V_O near the interface of m-ZrO2 (001) over amorphous SiO2, 0.6 Å deep in the a-SiO2 layer measured from interface 1, bonded to 1 Si and 1 Zr; HSE06 (remark: one site in one model; a metastable level; this method missed its lab check); ε(+2/+1) − E_VBM (monoclinic ZrO2): 4.48 eV; energy of the monoclinic ZrO2 CBM above the (+2/+1) defect transition level: 0.73 eV; thermodynamic charge-state transition energy (+2/+1) measured from the valence band top of amorphous SiO2: 5.02 eV; depth of the (+2/+1) defect level below the conduction band edge of amorphous SiO2: 2.45 eV; ε(+1/0) − E_VBM (monoclinic ZrO2): 3.97 eV; energy of the monoclinic ZrO2 CBM above the (+1/0) defect transition level: 1.24 eV